Calculated properties

| compound | symmetry | case | functional | result | experiment |
|---|---|---|---|---|---|
| wurtzite AlSb | P6₃mc | (0001) biaxial strain, ε = -3% | GLLB-SC | reciprocal of the direction-averaged inverse hole effective mass 0.267 m_0 | unstrained AlSb (F-43m): hole mass = 0.4 m_e (mean value) |
| STaTe₃W | P3m1 | - | revTPSS | computed band-gap energy 0.00 eV | - |